First-principles data

With r2SCAN+SOC, we obtain for monoclinic Ta2Se3 (P21/m, #11) (biaxial ε∥ = -0.75%, (100) plane) a density of states N(E) averaged over approximately EF ± 0.2 eV of 0.366 states/eV per atom.